Relaxed structures from a DFT study of interstitial H near the interface of Si3N4 on GaN(1-100)

They can include metastable forms and reference structures, such as a clean host or a free molecule. Learned potentials proposed many of the starting structures, and made any amorphous part.

A periodic cell (Ga80H19N150Si50, charge -1), relaxed in r2SCAN:
299
Lattice="12.7344 0 0 0 10.3688 0 -0.7444 -0.0573 24.4299" pbc="T T T"
H 7.726 9.899 0.003
Ga 7.804 2.583 0.445
Ga 4.713 2.418 0.482
Ga 10.971 2.401 0.518
N 4.582 4.461 0.542
Ga 1.336 7.436 0.603
N 1.462 9.593 0.625
Ga 1.492 2.347 0.746
N 10.849 4.43 0.679
N 7.698 4.6 0.685
N 10.854 9.662 0.682
N 4.781 9.655 0.84
Ga 4.558 7.717 0.883
Ga 10.853 7.706 0.907
Ga 7.728 7.703 0.96
N 7.793 9.639 0.988
N 1.382 4.196 1.297
N 9.357 1.937 1.538
Ga 12.581 10.248 1.511
N 3.169 1.838 1.642
N 12.514 1.827 1.592
N 6.289 1.975 1.6
Ga 3.052 5.112 1.629
Ga 12.438 5.133 1.633
Ga 3.056 10.252 1.633
Ga 9.382 -0.003 1.732
Ga 6.123 5.111 1.688
Ga 9.299 5.111 1.713
N 2.935 7.035 1.742
Ga 6.238 0.034 1.8
N 6.112 7.045 1.821
N 12.465 7.074 1.754
N 9.301 7.049 1.865
H 1.368 3.881 2.266
Ga 9.355 2.533 3.437
Ga 12.507 2.505 3.441
N 12.543 9.67 3.427
Ga 3.072 2.515 3.467
Ga 6.207 2.55 3.465
N 3.034 4.478 3.525
N 6.152 4.49 3.519
N 9.323 4.474 3.531
N 12.475 4.477 3.523
Ga 2.945 7.691 3.538
Ga 12.521 7.714 3.548
N 3.003 9.652 3.488
N 9.373 9.691 3.55
Ga 6.138 7.728 3.605
Ga 9.333 7.728 3.631
N 6.189 9.688 3.593
N 1.413 1.905 4.366
N 4.631 1.896 4.439
N 7.786 1.911 4.422
N 10.938 1.893 4.408
Ga 1.384 5.112 4.417
Ga 1.395 10.312 4.366
Ga 4.571 10.314 4.444
Ga 10.986 10.31 4.415
Ga 4.575 5.137 4.469
Ga 7.74 5.135 4.454
Ga 10.92 5.125 4.46
N 1.366 7.064 4.473
N 4.542 7.087 4.497
N 7.73 7.085 4.518
N 10.932 7.079 4.506
Ga 7.784 10.332 4.468
Ga 1.4 2.535 6.228
N 1.389 9.68 6.227
Ga 7.768 2.549 6.271
Ga 10.944 2.534 6.259
Ga 4.594 2.55 6.273
N 1.391 4.487 6.269
N 4.58 4.5 6.307
N 7.74 4.497 6.292
N 10.918 4.484 6.302
Ga 1.375 7.721 6.285
Ga 4.554 7.734 6.313
Ga 7.736 7.731 6.33
Ga 10.928 7.719 6.319
N 4.561 9.688 6.28
N 7.768 9.685 6.287
N 10.965 9.676 6.264
N -0.185 1.899 7.188
N 2.987 1.915 7.188
N 6.178 1.923 7.221
N 9.359 1.904 7.203
Ga -0.205 5.116 7.193
Ga 2.978 5.136 7.207
Ga 6.161 5.145 7.232
Ga 9.325 5.127 7.225
N -0.212 7.072 7.213
N 2.961 7.09 7.219
N 6.144 7.098 7.245
N 9.325 7.079 7.236
Ga -0.18 10.313 7.181
Ga 2.962 10.328 7.172
Ga 6.165 10.338 7.165
Ga 9.37 10.319 7.17
Ga -0.182 2.52 9.044
Ga 2.991 2.57 9.031
N -0.203 4.472 9.034
Ga -0.234 7.711 9.033
Ga 2.96 7.742 9.038
N -0.174 9.667 9.023
N 2.967 9.697 9.009
N 6.162 9.712 8.979
N 9.354 9.666 8.984
Ga 9.355 2.539 9.051
Ga 6.176 2.58 9.07
N 2.993 4.518 9.058
N 6.159 4.522 9.072
N 9.3 4.487 9.067
Ga 9.296 7.713 9.066
Ga 6.143 7.757 9.071
Ga 4.574 0.022 9.865
Ga 10.919 5.083 9.945
N 10.899 7.035 9.934
N 1.359 7.08 9.941
Ga 7.766 10.339 9.872
Ga 10.945 10.276 9.907
N 1.427 1.896 9.991
N 7.772 1.933 10.003
N 10.958 1.862 9.969
N 4.563 1.981 10.009
Ga 1.384 5.121 9.959
Ga 7.719 5.146 10.048
Ga 4.585 5.164 10.016
N 4.542 7.116 9.979
N 7.705 7.096 10.036
Ga 1.403 10.311 9.989
N 7.763 9.676 11.64
N 4.616 9.772 11.638
N 10.903 4.391 11.75
Ga 1.298 7.728 11.744
N 10.951 9.576 11.69
Ga 10.98 2.449 11.823
Ga 1.462 2.516 11.833
N 1.409 4.461 11.783
Ga 10.833 7.635 11.755
Ga 4.491 7.814 11.778
Ga 7.804 2.591 11.861
Ga 4.569 2.667 11.872
N 7.661 4.542 11.91
N 4.612 4.613 11.886
Ga 7.653 7.753 11.893
N 1.433 9.686 11.852
Ga 6.227 0.042 12.538
N 6.178 1.964 12.648
N -0.302 6.952 12.624
Ga 9.364 10.139 12.622
N -0.093 1.846 12.75
Ga -0.233 4.954 12.703
N 2.856 7.099 12.7
N 9.388 1.73 12.788
Ga 9.336 4.955 12.787
Ga 2.944 5.165 12.762
N 9.271 6.938 12.766
Ga -0.226 10.24 12.755
Ga 3.139 10.332 12.762
N 6.002 7.366 12.936
N 3.037 1.926 12.978
Ga 6.12 5.297 13.054
H 6.168 2.138 13.655
N 3.837 9.17 14.139
H 11.956 9.901 14.141
Si 2.667 7.984 14.224
N 8.962 9.201 14.21
N -0.318 4.042 14.344
Si -0.299 7.412 14.29
N 9.294 3.884 14.369
N 3.158 4.352 14.416
Si 9.274 7.543 14.445
Si 5.447 8.558 14.363
N 6.364 9.974 14.365
Si 9.579 2.193 14.508
Si -0.107 2.382 14.458
N 1.05 8.451 14.596
Si 2.906 2.665 14.651
N 6.008 5.004 15.003
N 10.881 7.509 14.955
N 11.165 1.78 15.125
Si 7.869 10.048 15.181
N 1.395 2.15 15.391
N 0.292 6.284 15.411
Si 4.461 4.431 15.536
N 8.413 6.329 15.498
H 11.17 0.871 15.573
N 8.573 1.237 15.618
N 2.87 7.16 15.689
N 4.254 2.66 15.815
Si -0.363 4.825 15.846
N 5.557 7.581 15.762
Si 9.173 4.687 15.854
H 10.94 7.304 15.947
Si 6.749 6.318 16.05
Si 1.267 7.452 16.088
H 7.308 3.535 16.46
N 10.773 4.857 16.504
N 7.672 9.052 16.538
Si 4.174 7.127 16.71
H 6.692 8.834 16.692
N 2.222 0.111 16.872
N 8.239 3.569 16.875
N 4.238 5.381 16.994
Si 1.61 1.755 17.14
H 1.582 4.872 17.113
N 0.642 4.504 17.227
Si 8.637 1.893 17.292
Si 4.407 2.249 17.483
N 0.782 8.034 17.555
H 9.891 9.773 17.556
Si 1.023 9.736 17.835
N 6.582 6.267 17.912
Si 8.519 9.476 17.937
N 12.022 9.961 17.9
N 4.776 0.608 18.027
Si 10.857 5.351 18.116
N 3.816 8.106 18.094
Si 3.415 9.855 18.1
N 2.83 2.508 18.16
N 5.617 3.305 18.217
N 7.728 0.675 18.29
N 0.218 2.001 18.252
N 10.086 2.123 18.265
Si 5.335 5.103 18.271
N 10.893 7.048 18.282
Si 12.067 8.23 18.454
Si 11.484 1.05 18.693
Si 0.36 3.697 18.716
H 2.283 6.23 18.916
N 8.445 8.089 18.948
Si 6.203 0.288 19.029
N 9.324 5.142 18.957
N 11.566 4.223 19.222
N 2.065 9.901 19.222
Si 6.846 7.525 19.28
Si 9.953 3.528 19.403
Si 9.523 6.852 19.371
N 6.029 9.019 19.398
Si 3.38 7.03 19.465
N 4.707 5.846 19.731
Si 5.815 2.786 19.885
Si 2.74 2.871 19.897
N 1.531 4.13 19.924
H 7.513 4.392 19.885
N -0.152 8.415 20.046
H 5.303 8.941 20.108
N 11.037 0.465 20.351
N 6.046 1.194 20.502
N 4.322 3.243 20.468
Si 1.484 8.973 20.51
N 6.976 3.844 20.56
N 2.837 7.915 20.838
N 9.457 2.84 20.926
H 12.069 3.325 20.906
N 9.951 6.904 20.982
N 6.863 7.235 20.998
N 2.114 1.906 21.142
Si 4.695 4.774 21.124
H 10.604 6.144 21.223
Si 11.872 9.514 21.164
H 6.889 6.27 21.289
Si 1.662 4.965 21.461
H 2.779 1.28 21.581
Si 10.623 1.712 21.554
N -0.644 2.547 21.554
N 0.683 9.784 21.817
Si 8.027 3.253 21.855
N 3.257 5.046 21.909
N 1.026 6.458 21.999
Si 5.932 1.038 22.296
Si 0.913 2.445 22.254
H 11.488 3.977 22.329
Si 9.763 7.832 22.362
Si 6.929 8.284 22.436
N 10.975 9.042 22.52
N 11.3 4.934 22.637
Si 2.415 7.595 22.556
N 8.508 9.041 22.626
N 5.523 4.878 22.676
N 5.78 9.628 22.668
N 1.051 4.063 22.804
N 8.389 4.633 22.825
N 7.165 2.118 22.896
N 2.773 9.381 23.008
N 10.153 1.306 23.189
Si 0.122 5.55 23.195
N 4.513 1.315 23.337
Si 3.986 5.293 23.417
Si 9.841 10.007 23.381
Si 1.246 10.105 23.387
Si 9.893 5.165 23.52
Si 6.942 5.343 23.505
Si 4.239 9.986 23.528
N 0.998 1.41 23.577
N 3.599 6.913 23.629
N 6.857 7.044 23.641
H 1.251 7.858 23.585
N 9.851 6.824 23.711

A periodic cell (Ga80H19N150Si50, charge +1), relaxed in r2SCAN:
299
Lattice="12.7344 0 0 0 10.3688 0 -0.7444 -0.0573 24.4299" pbc="T T T"
Ga 4.682 2.384 0.46
Ga 10.94 2.453 0.523
Ga 7.783 2.59 0.451
N 4.602 4.397 0.459
N 1.273 4.631 0.588
N 1.427 9.661 0.648
Ga 1.484 2.532 0.659
N 10.837 4.471 0.743
N 7.678 4.611 0.695
N 10.845 9.698 0.699
Ga 2.996 5.472 0.809
Ga 10.825 7.734 0.931
Ga 1.244 7.76 0.926
N 4.733 9.707 0.856
Ga 7.709 7.72 0.969
Ga 4.545 7.797 0.977
N 7.766 9.656 0.982
Ga 12.53 -0.003 1.537
N 9.339 1.958 1.539
N 3.092 1.953 1.63
N 6.253 1.988 1.585
N 12.552 1.955 1.551
Ga 9.353 0.019 1.742
Ga 6.096 5.123 1.696
Ga 9.277 5.139 1.739
Ga 12.457 5.176 1.69
Ga 3.02 10.355 1.673
Ga 6.226 0.058 1.808
N 2.892 7.116 1.802
N 6.085 7.062 1.836
N 12.409 7.122 1.849
N 9.274 7.078 1.876
H 2.94 4.905 2.798
Ga 9.334 2.558 3.449
Ga 12.52 2.553 3.444
N 12.519 9.73 3.427
Ga 3.015 2.522 3.492
Ga 6.174 2.567 3.469
N 6.11 4.51 3.519
N 9.299 4.498 3.544
N 12.496 4.507 3.506
N 2.972 9.691 3.495
Ga 2.923 7.723 3.624
Ga 6.124 7.751 3.633
Ga 12.464 7.773 3.63
N 6.162 9.71 3.592
N 9.35 9.719 3.555
N 2.95 4.468 3.711
Ga 9.304 7.757 3.652
N 1.385 1.927 4.389
N 4.594 1.922 4.433
N 7.757 1.935 4.415
N 10.933 1.935 4.392
Ga 1.364 10.344 4.405
Ga 10.954 10.354 4.435
Ga 10.898 5.147 4.465
Ga 1.299 5.159 4.508
Ga 4.582 5.168 4.529
Ga 7.717 5.154 4.472
N 1.327 7.106 4.512
N 4.525 7.109 4.52
N 7.706 7.103 4.53
N 10.893 7.101 4.535
Ga 4.553 10.341 4.465
Ga 7.759 10.355 4.482
N 1.367 9.704 6.245
Ga 1.374 2.555 6.265
Ga 4.573 2.564 6.292
Ga 7.746 2.567 6.28
Ga 10.928 2.556 6.267
N 1.356 4.506 6.316
N 4.559 4.515 6.331
N 7.717 4.514 6.296
N 10.906 4.506 6.296
Ga 1.349 7.75 6.339
N 4.54 9.708 6.287
N 7.747 9.703 6.289
N 10.945 9.699 6.266
Ga 7.716 7.749 6.352
Ga 10.897 7.742 6.353
Ga 4.538 7.758 6.351
Ga 6.149 -0.015 7.181
N -0.211 1.916 7.199
N 2.967 1.933 7.197
N 6.159 1.938 7.222
N 9.34 1.923 7.198
Ga 9.307 5.142 7.234
Ga 12.494 5.137 7.236
Ga 2.957 5.155 7.241
N 2.942 7.107 7.235
N 12.494 7.092 7.234
Ga -0.206 10.334 7.205
Ga 2.943 10.348 7.195
Ga 9.348 10.338 7.183
Ga 6.147 5.16 7.26
N 6.126 7.113 7.258
N 9.299 7.094 7.25
Ga 2.976 2.583 9.05
N -0.19 9.681 9.034
N 2.953 9.71 9.02
N 6.147 9.724 8.986
N 9.338 9.679 8.988
Ga -0.202 2.533 9.065
Ga 6.162 2.591 9.083
Ga 9.339 2.552 9.059
N -0.225 4.483 9.056
N 2.977 4.53 9.075
N 6.146 4.532 9.084
N 9.287 4.499 9.068
Ga -0.255 7.727 9.06
Ga 9.278 7.726 9.086
Ga 2.945 7.756 9.063
Ga 6.13 7.771 9.091
Ga 4.561 0.033 9.88
Ga 7.752 -0.018 9.883
N 10.88 7.046 9.946
Ga 10.926 10.289 9.919
N 1.41 1.907 9.996
N 7.758 1.944 10.007
N 10.938 1.873 9.976
N 4.55 1.991 10.014
Ga 1.368 5.132 9.978
Ga 10.898 5.094 9.966
Ga 4.572 5.176 10.031
N 1.342 7.091 9.951
N 4.529 7.126 9.988
N 7.69 7.105 10.046
Ga 1.389 10.323 10.003
Ga 7.709 5.156 10.059
N 7.753 9.685 11.647
N 4.609 9.779 11.648
N 10.94 9.584 11.696
Ga 1.451 2.524 11.84
Ga 10.967 2.456 11.833
N 10.891 4.398 11.762
N 1.398 4.468 11.794
Ga 10.823 7.644 11.768
Ga 1.287 7.736 11.756
Ga 4.482 7.822 11.788
Ga 7.796 2.597 11.871
Ga 4.562 2.674 11.878
N 7.657 4.549 11.915
N 4.603 4.62 11.892
Ga 7.646 7.763 11.904
N 1.425 9.691 11.861
Ga 6.22 0.053 12.549
N -0.31 6.962 12.635
Ga 9.354 10.147 12.629
N 6.168 1.973 12.656
Ga -0.244 4.963 12.712
N 2.848 7.105 12.706
N 9.377 1.735 12.796
N -0.104 1.846 12.751
Ga 9.327 4.962 12.8
Ga 2.935 5.172 12.768
N 9.265 6.944 12.774
Ga -0.236 10.244 12.757
Ga 3.132 10.336 12.77
N 5.996 7.372 12.939
N 3.029 1.929 12.974
Ga 6.119 5.302 13.044
H 6.157 2.148 13.663
H 11.957 9.889 14.143
Si 2.664 7.988 14.229
N 3.835 9.174 14.151
N 8.959 9.206 14.217
N -0.323 4.037 14.347
Si -0.304 7.425 14.3
N 9.293 3.884 14.379
N 3.157 4.349 14.417
Si 9.277 7.55 14.449
Si 5.448 8.562 14.36
N 6.362 9.979 14.377
Si 9.576 2.193 14.515
Si -0.113 2.377 14.457
Si 2.91 2.661 14.638
N 1.051 8.454 14.619
N 6.021 5 14.99
N 10.879 7.522 14.972
N 11.162 1.775 15.133
Si 7.866 10.048 15.19
N 1.4 2.14 15.385
N 0.282 6.283 15.413
H 11.165 0.85 15.547
Si 4.475 4.422 15.513
N 8.427 6.329 15.497
N 8.571 1.236 15.633
N 2.871 7.142 15.684
N 4.28 2.647 15.786
Si -0.368 4.822 15.84
N 5.571 7.577 15.753
Si 9.176 4.688 15.86
Si 6.765 6.315 16.026
H 10.936 7.289 15.956
Si 1.27 7.436 16.09
H 7.325 3.521 16.454
N 10.775 4.852 16.518
N 7.677 9.052 16.553
Si 4.19 7.111 16.68
H 6.7 8.813 16.696
N 2.228 0.095 16.88
N 8.246 3.568 16.892
N 4.258 5.367 16.977
Si 1.617 1.741 17.117
H 1.589 4.851 17.09
N 0.645 4.498 17.215
Si 8.642 1.889 17.297
Si 4.433 2.229 17.445
N 0.798 8.007 17.573
H 9.904 9.768 17.571
Si 1.039 9.71 17.838
N 6.619 6.254 17.887
Si 8.531 9.468 17.947
N 12.044 9.938 17.933
N 4.79 0.589 18.011
N 2.855 2.501 18.115
Si 10.865 5.339 18.126
N 3.839 8.097 18.071
Si 3.432 9.839 18.081
N 5.619 3.284 18.225
Si 5.378 5.089 18.225
N 7.74 0.669 18.317
N 0.233 1.989 18.251
N 10.097 2.113 18.276
N 10.908 7.032 18.311
Si 12.084 8.208 18.468
Si 11.495 1.04 18.689
Si 0.365 3.688 18.691
H 2.314 6.2 18.871
Si 6.207 0.267 19.021
N 9.336 5.131 18.984
N 8.46 8.077 18.961
N 11.582 4.211 19.24
N 2.092 9.846 19.227
Si 6.859 7.503 19.267
Si 9.962 3.516 19.406
Si 9.537 6.842 19.386
Si 3.41 7.008 19.396
N 6.037 8.998 19.412
N 4.762 5.869 19.674
Si 2.767 2.868 19.825
Si 5.791 2.769 19.892
N 1.577 4.147 19.872
H 7.512 4.34 19.868
N -0.142 8.371 20.081
H 5.313 8.922 20.121
N 11.039 0.444 20.353
N 5.996 1.173 20.503
N 4.309 3.279 20.493
Si 1.485 8.939 20.509
N 6.957 3.839 20.568
N 2.82 7.833 20.822
N 9.451 2.828 20.935
H -0.635 3.275 20.903
N 2.122 1.793 20.969
N 9.972 6.892 21.008
N 6.886 7.213 21.001
Si 4.782 4.824 21.056
H 10.673 6.175 21.214
Si 11.876 9.506 21.169
H 2.766 1.096 21.315
H 7.115 6.269 21.281
Si 1.744 4.961 21.392
Si 10.61 1.691 21.549
N -0.632 2.499 21.558
N 3.342 5.261 21.828
N 0.704 9.781 21.819
Si 8.016 3.234 21.866
Si 0.971 2.283 22.127
Si 5.873 1.009 22.284
N 1.069 6.353 22.26
H 11.481 3.852 22.393
Si 9.787 7.832 22.385
Si 6.934 8.268 22.43
Si 2.526 7.396 22.483
N 10.982 9.063 22.54
N 1.224 3.9 22.602
N 5.584 4.886 22.634
N 8.51 9.028 22.652
N 5.726 9.577 22.659
N 11.378 4.804 22.783
N 7.098 2.111 22.9
N 8.423 4.612 22.85
N 2.683 9.114 23.14
N 10.134 1.323 23.196
N 4.41 1.245 23.293
Si 0.246 5.135 23.29
Si 4.088 5.226 23.368
Si 9.832 10.023 23.392
Si 1.223 10.07 23.4
Si 6.98 5.344 23.521
Si 4.172 9.915 23.521
N 1.071 1.39 23.563
Si 9.924 5.156 23.569
N 9.899 6.819 23.731
N 6.842 7.041 23.652
N 3.419 6.725 23.845
H 0.164 6.965 24.027
H 6.963 9.858 24.427

A periodic cell (Ga80H19N150Si50, charge -1), relaxed in r2SCAN:
299
Lattice="12.7344 0 0 0 10.3688 0 -0.7444 -0.0573 24.4299" pbc="T T T"
H 7.699 9.908 -0.001
N 4.66 4.388 0.287
Ga 4.68 2.421 0.416
Ga 7.769 2.605 0.446
Ga 10.943 2.457 0.532
N 1.229 4.601 0.593
N 1.389 9.654 0.591
Ga 1.482 2.569 0.679
N 10.828 4.465 0.738
N 7.659 4.615 0.681
N 10.833 9.693 0.693
N 4.737 9.709 0.84
Ga 1.232 7.729 0.865
Ga 10.816 7.723 0.936
Ga 4.539 7.767 0.904
Ga 7.689 7.702 0.968
N 7.76 9.645 0.983
Ga 3.035 5.174 1.355
N 9.331 1.951 1.535
Ga 12.529 10.353 1.521
N 3.09 1.933 1.647
N 12.541 1.937 1.562
N 6.244 1.984 1.574
Ga 3.015 10.325 1.649
Ga 9.343 0.012 1.734
Ga 5.997 5.1 1.665
Ga 9.255 5.128 1.723
Ga 12.465 5.151 1.69
N 2.869 7.21 1.677
Ga 6.212 0.051 1.799
N 6.075 7.049 1.822
N 12.399 7.104 1.841
N 9.264 7.067 1.877
H 3.027 4.639 3.055
Ga 9.325 2.547 3.441
Ga 12.516 2.531 3.447
N 12.506 9.7 3.42
Ga 3.008 2.457 3.537
Ga 6.161 2.553 3.456
N 6.105 4.491 3.524
N 9.292 4.486 3.539
N 12.486 4.487 3.526
Ga 2.917 7.689 3.532
N 2.965 9.673 3.493
Ga 6.106 7.718 3.608
Ga 9.295 7.741 3.646
Ga 12.466 7.744 3.614
N 6.161 9.681 3.585
N 9.344 9.705 3.553
N 2.926 4.308 4.073
N 1.349 1.867 4.411
N 7.752 1.919 4.414
N 10.92 1.919 4.398
Ga 1.353 10.301 4.396
Ga 10.951 10.339 4.422
N 4.617 1.867 4.452
Ga 7.703 5.136 4.458
Ga 10.89 5.131 4.46
N 1.332 7.079 4.496
N 4.505 7.082 4.504
N 7.696 7.087 4.529
N 10.885 7.086 4.535
Ga 4.551 10.3 4.456
Ga 7.749 10.34 4.469
Ga 1.283 5.127 4.559
Ga 4.58 5.132 4.562
Ga 1.365 2.547 6.258
Ga 10.921 2.544 6.263
Ga 4.571 2.558 6.283
Ga 7.738 2.555 6.271
N 7.717 4.503 6.301
N 10.891 4.494 6.306
Ga 1.349 7.724 6.317
Ga 4.526 7.731 6.327
Ga 7.707 7.738 6.339
Ga 10.891 7.732 6.343
N 1.359 9.677 6.252
N 4.535 9.682 6.293
N 7.742 9.692 6.288
N 10.938 9.689 6.267
N 1.309 4.494 6.394
N 4.591 4.504 6.397
N 2.962 1.921 7.2
N 6.157 1.923 7.231
N 9.333 1.914 7.205
N 12.512 1.901 7.21
Ga 2.951 5.13 7.239
Ga 9.298 5.133 7.23
N 2.936 7.087 7.236
N 12.484 7.086 7.237
Ga -0.211 10.321 7.196
Ga 2.938 10.335 7.182
Ga 6.141 10.342 7.172
Ga 9.341 10.33 7.174
Ga 12.465 5.131 7.262
Ga 6.161 5.154 7.279
N 6.122 7.107 7.259
N 9.292 7.087 7.252
Ga 2.971 2.577 9.041
Ga 2.94 7.747 9.049
N -0.197 9.677 9.039
N 2.947 9.703 9.021
N 6.144 9.719 8.989
N 9.333 9.675 8.989
Ga -0.21 2.528 9.061
Ga 9.333 2.548 9.055
Ga 6.159 2.585 9.078
N -0.244 4.476 9.087
N 2.972 4.522 9.092
N 6.152 4.526 9.11
N 9.28 4.496 9.077
Ga -0.259 7.724 9.052
Ga 9.272 7.722 9.078
Ga 6.124 7.767 9.081
Ga 4.556 0.03 9.871
Ga 7.748 -0.02 9.878
N 10.874 7.045 9.949
Ga 10.921 10.287 9.916
N 1.405 1.904 10
N 7.755 1.94 10.013
N 10.93 1.87 9.984
N 4.546 1.987 10.016
Ga 1.36 5.127 9.976
Ga 10.885 5.093 9.976
Ga 4.569 5.171 10.028
N 1.337 7.087 9.951
N 4.524 7.123 9.986
N 7.686 7.105 10.049
Ga 1.385 10.32 9.996
Ga 7.708 5.154 10.067
N 7.751 9.687 11.648
N 4.606 9.781 11.646
Ga 1.284 7.737 11.749
N 10.936 9.587 11.699
Ga 1.446 2.525 11.836
Ga 10.961 2.458 11.833
N 10.882 4.399 11.775
N 1.393 4.469 11.8
Ga 10.82 7.647 11.764
Ga 4.479 7.824 11.779
Ga 7.792 2.599 11.869
Ga 4.556 2.675 11.872
N 4.6 4.621 11.896
N 7.655 4.55 11.926
Ga 7.642 7.764 11.898
N 1.421 9.693 11.861
Ga 6.216 0.055 12.543
N -0.314 6.964 12.634
Ga 9.35 10.149 12.629
N 6.163 1.975 12.656
Ga -0.249 4.964 12.713
N 2.845 7.109 12.702
Ga 3.127 -0.03 12.764
N 9.373 1.736 12.801
N -0.108 1.851 12.754
Ga 9.322 4.964 12.808
Ga 2.931 5.175 12.765
N 9.263 6.949 12.773
Ga -0.239 10.248 12.756
N 5.992 7.377 12.935
N 3.024 1.932 12.974
Ga 6.114 5.303 13.043
H 6.15 2.15 13.663
N 3.831 9.178 14.147
H 11.957 9.898 14.145
Si 2.66 7.992 14.224
N 8.955 9.209 14.219
Si -0.305 7.427 14.298
N 9.292 3.885 14.384
N -0.328 4.043 14.35
N 3.15 4.357 14.416
Si 9.275 7.553 14.447
Si 5.444 8.566 14.353
N 6.359 9.983 14.372
Si 9.573 2.195 14.519
Si -0.115 2.383 14.459
Si 2.903 2.668 14.638
N 1.048 8.458 14.613
N 6.018 5.003 14.985
N 10.879 7.528 14.968
N 11.16 1.78 15.134
Si 7.863 10.052 15.191
N 1.395 2.149 15.385
N 0.283 6.288 15.411
Si 4.471 4.428 15.51
N 8.425 6.332 15.487
H 11.165 0.861 15.563
N 8.57 1.239 15.634
N 2.868 7.146 15.676
N 5.566 7.579 15.742
N 4.275 2.654 15.779
Si -0.367 4.828 15.845
Si 9.178 4.691 15.864
Si 6.764 6.321 16.02
H 10.935 7.312 15.957
Si 1.269 7.443 16.089
H 7.325 3.529 16.473
N 10.775 4.865 16.516
N 7.67 9.055 16.55
Si 4.186 7.119 16.676
H 6.693 8.822 16.7
N 2.223 0.107 16.868
N 8.253 3.571 16.893
N 4.254 5.375 16.971
Si 1.616 1.754 17.126
H 1.591 4.856 17.088
N 0.648 4.502 17.215
Si 8.649 1.893 17.305
Si 4.429 2.241 17.442
N 0.796 8.018 17.566
H 9.899 9.767 17.561
Si 1.037 9.723 17.834
N 6.629 6.256 17.86
Si 8.528 9.468 17.947
N 12.043 9.948 17.93
N 4.789 0.599 17.991
N 2.854 2.516 18.114
Si 10.863 5.354 18.127
N 3.834 8.111 18.055
Si 3.428 9.854 18.075
N 5.633 3.292 18.194
Si 5.387 5.096 18.211
N 7.741 0.673 18.306
N 0.236 2.002 18.258
N 10.105 2.122 18.274
N 10.906 7.048 18.304
Si 12.088 8.217 18.476
Si 11.501 1.047 18.703
Si 0.375 3.705 18.707
H 2.342 6.208 18.882
Si 6.203 0.274 19.011
N 9.339 5.14 18.981
N 8.457 8.078 18.956
N 11.586 4.231 19.23
N 2.088 9.873 19.214
Si 6.853 7.503 19.268
Si 9.976 3.526 19.415
Si 9.537 6.85 19.397
Si 3.428 7.033 19.404
N 6.032 9.003 19.38
N 4.801 5.9 19.655
Si 2.773 2.899 19.834
H 7.563 4.331 19.837
Si 5.821 2.774 19.869
N 1.584 4.18 19.871
N -0.129 8.378 20.079
H 5.35 8.937 20.134
N 11.035 0.444 20.351
N 4.337 3.295 20.444
N 5.998 1.174 20.484
N 7.013 3.81 20.523
Si 1.497 8.973 20.516
N 2.845 7.883 20.802
N 9.48 2.837 20.936
N 2.163 1.838 21.005
H 12.093 3.346 20.954
Si 4.785 4.831 21.033
N 9.998 6.909 21.005
N 6.906 7.236 20.994
H 10.694 6.188 21.224
Si 11.876 9.508 21.169
H 6.843 6.279 21.302
H 2.869 1.252 21.436
Si 1.751 5.01 21.417
N -0.607 2.506 21.518
Si 10.637 1.704 21.553
N 3.358 5.251 21.788
N 0.694 9.829 21.797
Si 8.036 3.238 21.86
Si 0.984 2.341 22.141
Si 5.883 1.012 22.279
N 1.154 6.419 22.311
H 11.519 3.924 22.413
Si 9.787 7.835 22.388
Si 6.946 8.275 22.437
N 5.635 4.928 22.548
Si 2.615 7.473 22.489
N 10.99 9.061 22.54
N 1.198 3.956 22.598
N 8.521 9.045 22.63
N 5.744 9.588 22.653
N 8.447 4.606 22.843
N 11.409 4.878 22.769
N 7.112 2.113 22.881
N 2.674 9.191 23.108
N 10.155 1.324 23.192
N 4.421 1.252 23.265
Si 4.125 5.306 23.318
Si 0.287 5.217 23.36
Si 9.839 10.027 23.389
Si 1.213 10.118 23.383
Si 6.996 5.344 23.499
Si 4.182 9.926 23.519
N 1.075 1.436 23.567
Si 9.943 5.162 23.565
N 3.748 6.92 23.646
N 6.895 7.041 23.643
N 9.881 6.825 23.731
H -0.032 6.864 24.034
